Computed values

| crystal | case | theory | remark | harmonic ν(O-H) [cm-1] | O–H bond length [Å] | H Bader charge [e] |
|---|---|---|---|---|---|---|
| interstitial H in amorphous InGaZnO4 | charge +1, as a hydroxyl whose O is bonded to Ga at 1.84 Å, In at 2.12 Å, with the next O 1.44 Å from H | r²SCAN | a learned potential made the glass; this method's wavenumbers just missed their lab check | 2309 | 1.040 | 0.64 |